DFT results

At the LAK on r²SCAN geometries level, an O atom (bonded to 1 In and 2 Ga; 3.11 Å from the defect) at interstitial H (charge +1; as a hydroxyl; nearest metals Ga at 2.3 Å, Ga at 2.4 Å, Ga at 2.7 Å, Ga at 3.0 Å and Ga at 3.0 Å) in amorphous indium gallium zinc oxide with an atomic ratio of In:Ga:Zn = 1:4:1 (remark: such values missed their lab check; a learned potential made the glass) shows a quadrupole coupling C_Q of ¹⁷O of 2.71 MHz.

At the r²SCAN with semicore states level, an O atom (bonded to 2 In, 1 Ga and 1 Zn at 1.97 to 2.20 Å) in amorphous indium gallium zinc oxide with an atomic ratio of In:Ga:Zn = 4:1:1 (defect-free, melt-quenched sample 5) (remark: such values missed their lab check; a learned potential made the glass) shows a quadrupole coupling C_Q of ¹⁷O of 2.69 MHz.

At the HSE06 on r²SCAN geometries level, an O atom (bonded to 1 In and 3 Zn; to 2 In and 2 Zn without the defect; 2.31 Å from the defect) at an O vacancy holding two H (charge +2; as one H on metal and a hydroxyl; the missing O was bonded to 4 Zn; nearest metals Zn at 1.9 Å, Zn at 1.9 Å, Zn at 2.0 Å, Zn at 2.0 Å and Ga at 3.6 Å) in amorphous indium gallium zinc oxide with an atomic ratio of In:Ga:Zn = 5:1:6 (remark: such values missed their lab check; a learned potential made the glass) shows a quadrupole coupling C_Q of ¹⁷O of -2.17 MHz.

According to HSE06 on r²SCAN geometries, an O atom (bonded to 2 In and 1 Zn; 2.82 Å from the defect) at an O vacancy (charge 0; the missing O was bonded to 1 In, 1 Ga and 1 Zn; nearest metals Zn at 1.5 Å, Ga at 1.7 Å, In at 2.5 Å, In at 3.1 Å and Ga at 3.4 Å) in amorphous indium gallium zinc oxide with an atomic ratio of In:Ga:Zn = 3:2:1 (remark: such values missed their lab check; a learned potential made the glass) has a quadrupole coupling C_Q of ¹⁷O of 4.24 MHz.

At the HSE06 on r²SCAN geometries level, an O atom (bonded to 2 In and 1 Zn; to 2 In and 2 Zn without the defect; 2.97 Å from the defect) at an O vacancy holding two H (charge 0; as two H on metals; the missing O was bonded to 2 In and 2 Zn; nearest metals Zn at 2.0 Å, In at 2.1 Å, Zn at 2.5 Å, In at 2.7 Å and In at 3.4 Å) in amorphous oxide of In and Zn in the atomic ratio 1:1 (remark: such values missed their lab check; a learned potential made the glass; the structure isn't a minimum in HSE06) shows a quadrupole coupling C_Q of ¹⁷O of -4.26 MHz.

According to HSE06 on r²SCAN geometries, an O atom (bonded to 2 In and 1 Zn; 3.12 Å from the defect) at an O vacancy (charge +2; the missing O was bonded to 2 In and 1 Zn; nearest metals Zn at 2.1 Å, In at 2.4 Å, In at 2.8 Å, Zn at 3.1 Å and Zn at 3.1 Å) in amorphous indium gallium zinc oxide with an atomic ratio of In:Ga:Zn = 2:1:3 (remark: such values missed their lab check; a learned potential made the glass; includes a lasting rearrangement of the glass) has a quadrupole coupling C_Q of ¹⁷O of 5.52 MHz.

According to r2SCAN, an O atom (bonded to 2 In and 1 Ga; 2.43 Å from the defect) at an O vacancy (charge +2; the missing O was bonded to 4 In; nearest metals In at 1.8 Å, In at 2.3 Å, In at 2.5 Å, In at 2.8 Å and Ga at 3.5 Å) in amorphous oxide of In and Ga in the atomic ratio 2:1 (remark: such values missed their lab check; a learned potential made the glass; includes a lasting rearrangement of the glass) has a quadrupole coupling C_Q of ¹⁷O of 4.40 MHz and a field-gradient asymmetry η of 0.16.

At the HSE06 on r²SCAN geometries level, an O atom (bonded to 1 In and 2 Ga; 2.72 Å from the defect) at an O vacancy holding two H (charge +2; as one H on metal and a hydroxyl; the missing O was bonded to 2 In and 2 Ga; nearest metals Ga at 1.9 Å, Ga at 2.4 Å, In at 2.5 Å, In at 3.0 Å and In at 3.4 Å) in amorphous indium gallium zinc oxide with an atomic ratio of In:Ga:Zn = 2:3:1 (remark: such values missed their lab check; a learned potential made the glass) shows a quadrupole coupling C_Q of ¹⁷O of 4.95 MHz.

According to HSE06 on r²SCAN geometries, an O atom (bonded to 4 Zn; 3.27 Å from the defect) at interstitial H (charge -1; as a hydroxyl; nearest metals Zn at 2.4 Å, Zn at 2.5 Å, Zn at 2.7 Å, Zn at 2.8 Å and In at 2.8 Å) in amorphous In-Zn oxide (In:Zn = 1:5) (remark: such values missed their lab check; a learned potential made the glass; it may ionize in a larger cell; metals trap two of the electrons, and in HSE06 such forms are almost never as stable as charge +1; includes a lasting rearrangement of the glass) has a quadrupole coupling C_Q of ¹⁷O of 2.66 MHz.

At the r2SCAN level, an O atom (bonded to 1 In and 2 Ga; 2.77 Å from the defect) at an O vacancy holding two H (charge 0; as two H on metals; the missing O was bonded to 1 In and 2 Ga; nearest metals Ga at 2.0 Å, Ga at 2.2 Å, In at 2.3 Å, Ga at 2.8 Å and Ga at 3.5 Å) in amorphous oxide of In and Ga in the atomic ratio 1:2 (remark: such values missed their lab check; a learned potential made the glass) shows a quadrupole coupling C_Q of ¹⁷O of 4.73 MHz and a field-gradient asymmetry η of 0.69.

According to HSE06 on r²SCAN geometries, an O atom (bonded to 3 In and 1 Zn; to 1 In and 3 Zn without the defect; 1.55 Å from the defect) at interstitial H (charge -1; as a hydroxyl; nearest metals Zn at 2.4 Å, Zn at 2.4 Å, Zn at 2.5 Å, In at 2.5 Å and In at 3.1 Å) in amorphous In-Zn oxide (In:Zn = 5:1) (remark: such values missed their lab check; a learned potential made the glass; metals trap two of the electrons, and in HSE06 such forms are almost never as stable as charge +1; includes a lasting rearrangement of the glass) has a quadrupole coupling C_Q of ¹⁷O of 1.88 MHz.

At the r2SCAN level, an O atom (bonded to 3 In and 1 Zn; 3.08 Å from the defect) at an O vacancy (charge 0; the missing O was bonded to 3 In; nearest metals In at 2.1 Å, In at 2.2 Å, In at 2.8 Å, In at 3.6 Å and In at 3.6 Å) in amorphous indium gallium zinc oxide with an atomic ratio of In:Ga:Zn = 10:1:1 (remark: such values missed their lab check; a learned potential made the glass; it may ionize in a larger cell; includes a lasting rearrangement of the glass) shows a quadrupole coupling C_Q of ¹⁷O of -2.66 MHz and a field-gradient asymmetry η of 0.25.

At the r2SCAN level, an O atom (bonded to 2 Ga and 2 Zn; 3.44 Å from the defect) at an O vacancy holding one H (charge +1; as H on metal; the missing O was bonded to 1 Ga and 3 Zn; nearest metals Zn at 1.6 Å, Ga at 2.3 Å, Zn at 2.5 Å, Ga at 3.0 Å and Zn at 3.2 Å) in amorphous In-Ga-Zn oxide (In:Ga:Zn = 1:3:6) (remark: such values missed their lab check; a learned potential made the glass) shows a quadrupole coupling C_Q of ¹⁷O of 3.66 MHz and a field-gradient asymmetry η of 0.59.

According to LAK on r²SCAN geometries, an O atom (neighbours Ga at 1.86 Å (which has 4 O), Ga at 1.95 Å (4 O), In at 2.06 Å (6 O); 2.61 Å from the defect) at an O vacancy holding two H (charge 0; as two H on metals; the missing O was bonded to 2 In and 1 Ga; nearest metals Ga at 1.7 Å, In at 2.2 Å, In at 2.2 Å, In at 3.6 Å and Ga at 3.7 Å) in amorphous oxide of In and Ga in the atomic ratio 1:1 (remark: such values missed their lab check; a learned potential made the glass) has a quadrupole coupling C_Q of ¹⁷O of 5.54 MHz and a field-gradient asymmetry η of 0.17.

According to r2SCAN, an O atom (bonded to 1 Ga and 2 Zn; 3.02 Å from the defect) at an O vacancy holding one H (charge -1; as H on metal; the missing O was bonded to 4 Zn; nearest metals Zn at 1.6 Å, Zn at 1.7 Å, Zn at 1.7 Å, Zn at 2.2 Å and Zn at 3.5 Å) in amorphous oxide of Ga and Zn in the atomic ratio 1:5 (remark: such values missed their lab check; a learned potential made the glass; metals trap two of the electrons, and in HSE06 such forms are almost never as stable as charge +1; the sign means little, as η is near 1) has a quadrupole coupling C_Q of ¹⁷O of 3.43 MHz and a field-gradient asymmetry η of 0.94.

According to HSE06 on r²SCAN geometries, an O atom (bonded to 1 In, 1 Ga and 1 Zn; 3.22 Å from the defect) at an O vacancy (charge +2; the missing O was bonded to 1 In and 3 Zn; nearest metals Zn at 1.9 Å, Zn at 2.4 Å, Zn at 2.4 Å, In at 2.6 Å and Zn at 3.1 Å) in amorphous In-Ga-Zn oxide (In:Ga:Zn = 2:1:2) (remark: such values missed their lab check; a learned potential made the glass) has a quadrupole coupling C_Q of ¹⁷O of 5.05 MHz.